Q: What does HSE give for Cl on O's site next to Hf on Zr's site in monoclinic ZrO2 in P21/c (charge 0, spin 1/2, on the O site with 3 Zr at a mean 2.09 Å, about C1 symmetry, nucleus: Zr with 7 O at 2.06 to 2.29 Å, 5.58 Å from the atom with the most spin) (remark: not checked against measurements)?
A: The quadrupole coupling eQVzz/h of ⁹¹Zr is -25.9 MHz and the field-gradient asymmetry η is 0.08.

Task: estimate the HSE result for interstitial hydrogen neighboring an yttrium atom occupying a hafnium lattice site in hafnium zirconate in Pc (polar orthorhombic phase, Hf and Zr in alternate (001) planes, charge -1, spin 1/2, about C1 symmetry, nucleus: Zr with 7 O at 2.03 to 2.30 Å, 3.55 Å from the atom with the most spin) (remark: not checked against measurements; this charge is never the stable one; the sign means little, as η is near 1).
Answer: quadrupole coupling eQVzz/h of ⁹¹Zr 21.2 MHz and field-gradient asymmetry η 0.90

Task: estimate the HSE result for a nitrogen atom occupying an oxygen lattice site neighboring a lanthanum atom occupying a zirconium lattice site in zircon (ZrSiO4) (charge +1, spin 1/2, about C1 symmetry, nucleus: Zr with 7 O at 2.04 to 2.50 Å and 1 N at 2.26 Å, 2.26 Å from the atom with the most spin) (remark: a lower, rearranged state exists).
Answer: quadrupole coupling eQVzz/h of ⁹¹Zr 26.4 MHz, field-gradient asymmetry η 0.87, net spin on the atom (in its Voronoi cell) 0.004 electrons, net s spin on the atom (in its PAW sphere) -0.001 electrons, net p spin on the atom (in its PAW sphere) 0.001 electrons and net d spin on the atom (in its PAW sphere) 0.001 electrons

Q: What does r2SCAN on HSE06 geometries give for a zirconium atom occupying a hafnium lattice site neighboring a carbon atom occupying an oxygen lattice site in o-hafnium dioxide in Pca2_1 (charge -1, spin 1/2, on the O site with 4 Hf at a mean 2.18 Å, about C1 symmetry, nucleus: Zr with 6 O at 2.05 to 2.29 Å and 1 C at 2.19 Å, part of the defect, 2.19 Å from the atom with the most spin) (remark: this charge is never the stable one; the electron may be partly the host's own)?
A: The quadrupole coupling eQVzz/h of ⁹¹Zr is -18.9 MHz and the net spin on the atom (in its Voronoi cell) is 0.070 electrons.